First-principles data

Crystal & Symmetry & System & Theory & Maximum first-shell Ba–neighbour separation r_max [Å] & εzz (z normal to the (001) plane) [%] \\
\hline
BaPbTi2O6 & Pmm2 & -1.5% biaxial strain in the (001) plane & DFT (PBEsol) & 3.031 & 3.447 \\